First-principles data

Q: What does r2SCAN+rVV10 give for a 6-atom Zn cluster on Si(100)-(2×1), with one H on each dimer atom (lowest flat-lying form) (remark: a lower flat form between the capping groups may have been missed; the flat form isn't level)?
A: The minimum Zn–Zn distance within the cluster is 2.57 Å, the shortest adsorbate–H(surface) distance is 2.13 Å, the Q_Bader of the cluster is 0.23 e, the Hirshfeld-partitioned net spin moment on the supported cluster is 0.0 μB and the energy to detach the cluster from the support with its shape held frozen (positive if bound) is 1.06 eV.